Calculated properties

RPBE on r2SCAN geometries predicts that niobium-site germanium in niobium subnitride in P-31m (rich limits from the elemental reference phases or the onset of spontaneous vacancy formation, neglecting secondary compound phases) (remark: not checked against measurements) has a Ge impurity formation energy in the Nb-rich limit, referenced to bulk Ge of 2.82 eV and a Ge impurity formation energy in the N-rich limit, referenced to bulk Ge of 1.60 eV.
r²SCAN gives Y on Si's site in TiSi in Pnma (remark: not checked against measurements) a heat of solution of yttrium (references: bulk Y and bulk Si) of 4.75 eV.
r²SCAN predicts that carbon-site manganese in zirconium(IV) carbide in Fm-3m (rich limits from the elemental reference phases or the onset of spontaneous vacancy formation, neglecting secondary compound phases) (remark: not checked against measurements) has a Mn impurity formation energy in the Zr-rich limit, referenced to bulk Mn of 4.61 eV and a Mn impurity formation energy in the C-rich limit, referenced to bulk Mn of 5.76 eV.
RPBE on r2SCAN geometries gives interstitial Ag in HfB2 in P6/mmm (remark: not checked against measurements; may not be converged with the cell's size; it pushes an atom of B off its site) an E_sol(Ag) vs. bulk Ag of 10.36 eV.